SiMe3(NHSiMe3) adsorbed on bare W(110) (coverage 0.88 per nm², intact) was studied in r²SCAN+rVV10 (remark: at best metastable, as a reacted form is lower in r2SCAN+rVV10), where its shortest adsorbate–surface C–W distance equals 2.65 Å, its shortest adsorbate–surface N–W distance equals 2.56 Å, its shortest adsorbate–surface H–W distance equals 2.17 Å, its largest change in silicon-nitrogen bond length on adsorption equals 0.070 Å, its largest change in carbon-hydrogen bond length on adsorption equals 0.026 Å and its largest change in nitrogen-hydrogen bond length on adsorption equals 0.017 Å.